First-principles data

harmonic transition-state theory on optB88-vdW//rev-vdW-DF2 run on the reaction SiF2CH3* → SiFCH3* + F* on Ru(0001) (remark: the same calculation in rev-vdW-DF2 missed its lab check on barriers) finished: log10 of the forward rate constant in s⁻¹ (200 °C) = 2.4, log10 of the forward rate constant in s⁻¹ (300 °C) = 4.3, log10 of the forward rate constant in s⁻¹ (400 °C) = 5.6, log10 of the backward rate constant in s⁻¹ (300 °C, per site at unit coverages) = 10.0